Computed values

crystal	case	method	remark	result
a-Si₃N₄ slab carrying 4.3 F and 4.3 NH per nm² of surface	etch step (*N)2(*NH)SiF + H2O(g) → (*N)(*NH)SiF(OH) + *NH (H2O breaking the Si-N back bond (to *N)), fourfold-coordinated Si, initially 1.59 Å from F and 1.69/1.80/1.84 Å from its N neighbors, 1.84 Å bond dissociates, 1.16 nm² simulation cell	r2SCAN+rVV10	its edge-sharing tetrahedra may be unusually reactive; one patch of a glass that a learned potential made; one site of one small amorphous model; the surface is metastable, as it has a lower form	length of the new Si-O bond in the product 1.63 Å; length of the new N-H bond in the product 1.02 Å
bare (101̄0) surface of wurtzite ZnO	reaction SiH(NMe2)3 → SiH(NMe2)2* + NMe2* (dissociative adsorption), surface cell area 1.34 nm²	r2SCAN+rVV10	-	length of the new Si-O bond in the product 1.63 Å; length of the new N-Zn bond in the product 1.93 Å